We ran HSE06+D3 on triclinic C14H8Hg2I4S6 (space group P-1) (+2.25% (001) biaxial strain, out-of-plane dimension fixed) and found that its nearest-neighbor distance averaged over all atoms is 1.535 Å, its minimum distance from Hg to its nearest neighbors is 2.543 Å and its maximum first-shell Hg–neighbour separation r_max is 2.876 Å.
When monoclinic Mn3Fe3Co2Ni4 (space group P2/m) (fixed Mn3Fe3Pt2Ni4 cell) is calculated with PBEsol, the nearest-neighbor distance averaged over all atoms is 2.525 Å and the avg. NN distance at the Co site (12 neighbors) is 2.581 Å.
We ran HSE06 on monoclinic YS2 (space group C2/m) (fixed LuS2 cell) and found that its nearest-neighbor distance averaged over all atoms is 2.481 Å and its avg. NN distance at the Y site (7 neighbors) is 2.756 Å.
We ran PBEsol on tetragonal ErAlP2O8 (space group I-4m2) (fixed ErScP2O8 cell) and found that its nearest-neighbor distance averaged over all atoms is 1.673 Å and its avg. NN distance at the Al site (8 neighbors) is 2.205 Å.
When orthorhombic AuAgPdSn (space group Ama2) (fixed AuCuPdSn cell) is calculated with r2SCAN, the nearest-neighbor distance averaged over all atoms is 2.788 Å and the avg. NN distance at the Ag site (12 neighbors) is 2.853 Å.
We ran PBEsol on MnNi10 (space group C2/m) (+3.6% uniaxial strain along [010], other dimensions held) and found that its nearest-neighbor distance averaged over all atoms is 2.446 Å, its minimum distance from Mn to its nearest neighbors is 2.464 Å and its maximum first-shell Mn–neighbour separation r_max is 2.515 Å.
We ran r2SCAN on monoclinic Lu6Se5 (space group C2/m) (+1.6% (001) biaxial strain, out-of-plane dimension fixed) and found that its nearest-neighbor distance averaged over all atoms is 2.814 Å, its minimum distance from Lu to its nearest neighbors is 2.811 Å and its maximum first-shell Lu–neighbour separation r_max is 2.961 Å.
When orthorhombic ordered Ti0.75Zr0.25C (space group Cmmm) (fixed Ti3VC4 cell) is calculated with r2SCAN, the nearest-neighbor distance averaged over all atoms is 2.114 Å and the avg. NN distance at the Zr site (6 neighbors) is 2.195 Å.
When tetragonal Ir5Ni3 (space group I-4m2) (-2.4% (001) biaxial strain, out-of-plane dimension fixed) is calculated with r2SCAN, the nearest-neighbor distance averaged over all atoms is 2.562 Å, the minimum distance from Ni to its nearest neighbors is 2.561 Å and the maximum first-shell Ni–neighbour separation r_max is 2.660 Å.
We ran HSE06 on cubic LiBa4Bi3O12 (space group Im-3m) (+2% [111] uniaxial strain, lateral dimensions fixed) and found that its nearest-neighbor distance averaged over all atoms is 2.254 Å, its minimum distance from Ba to its nearest neighbors is 2.988 Å and its maximum first-shell Ba–neighbour separation r_max is 3.071 Å.
When tetragonal GeSe2 (space group P4_12_12) (under +4.5% shear between [100] and [001]) is calculated with r2SCAN, the nearest-neighbor distance averaged over all atoms is 2.353 Å, the minimum distance from Se to its nearest neighbors is 2.343 Å and the maximum first-shell Se–neighbour separation r_max is 2.408 Å.
We ran PBEsol on hexagonal TiCrB4 (space group P6/mmm) (fixed MnCrB4 cell) and found that its nearest-neighbor distance averaged over all atoms is 1.878 Å and its avg. NN distance at the Ti site (12 neighbors) is 2.287 Å.
When trigonal LaNiO6Br (space group P312) (two-up, one-down spin sequence) is calculated with PBEsol, the nearest-neighbor distance averaged over all atoms is 1.916 Å.
When Cr3FeCo4 (space group I4/mmm) (+3% biaxial strain in the (001) plane, other dimensions held) is calculated with PBEsol (remark: doubtful), the nearest-neighbor distance averaged over all atoms is 2.483 Å, the minimum distance from Cr to its nearest neighbors is 2.483 Å and the maximum first-shell Cr–neighbour separation r_max is 2.520 Å.
We ran HSE06 on Mg3HgZnS5 (space group R3m) (+1.5% biaxial strain in the (11-20) plane, other dimensions held) and found that its nearest-neighbor distance averaged over all atoms is 2.454 Å, its minimum distance from Mg to its nearest neighbors is 2.462 Å and its maximum first-shell Mg–neighbour separation r_max is 2.483 Å.
We ran PBEsol on tetragonal Lu4FeZn3 (space group P4/mmm) (fixed Sc4FeZn3 cell) and found that its nearest-neighbor distance averaged over all atoms is 2.790 Å and its first-shell ⟨d⟩ at the Lu site is 2.942 Å.
We ran PBEsol on Ga3Ge2 (space group R-3m) (on the lattice of Ga3Sn2) and found that its nearest-neighbor distance averaged over all atoms is 2.778 Å and its avg. NN distance at the Ge site (6 neighbors) is 2.762 Å.
When monoclinic GdVO4 (space group P2/c) (fixed GdTaO4 cell) is calculated with PBEsol, the nearest-neighbor distance averaged over all atoms is 1.873 Å and the avg. NN distance at the V site (6 neighbors) is 1.976 Å.
When Ba2CdWO6 (space group Fm-3m) (on the lattice of Ba2MnWO6) is calculated with PBEsol, the nearest-neighbor distance averaged over all atoms is 2.124 Å and the avg. NN distance at the Cd site (6 neighbors) is 2.175 Å.
We ran r2SCAN on rhombohedral Y4Pd2ZnGa (space group R-3m) (fixed Y4Cu2ZnGa cell) and found that its nearest-neighbor distance averaged over all atoms is 3.040 Å and its avg. NN distance at the Pd site (14 neighbors) is 3.255 Å.
When semseyite (Pb9Sb8S21) (under +1.12% shear between [100] and [010]) is calculated with HSE06, the nearest-neighbor distance averaged over all atoms is 2.536 Å, the minimum distance from S to its nearest neighbors is 2.393 Å and the maximum first-shell S–neighbour separation r_max is 3.294 Å.
When hexagonal YTe (space group P6_3/mmc) (fixed ScTe cell) is calculated with r2SCAN, the nearest-neighbor distance averaged over all atoms is 2.917 Å and the avg. NN distance at the Y site (6 neighbors) is 2.945 Å.
We ran r²SCAN+D3(BJ) on trigonal SnPtSSe3 (space group P3m1) (under +0.75% shear between [0001] and [11-20]) and found that its nearest-neighbor distance averaged over all atoms is 2.571 Å, its minimum distance from Pt to its nearest neighbors is 2.442 Å and its maximum first-shell Pt–neighbour separation r_max is 2.501 Å.
We ran r²SCAN+rVV10 on orthorhombic GeS (space group Pnma) (under +5.4% shear between [100] and [010]) and found that its nearest-neighbor distance averaged over all atoms is 2.422 Å, its minimum distance from S to its nearest neighbors is 2.422 Å and its maximum first-shell S–neighbour separation r_max is 2.433 Å.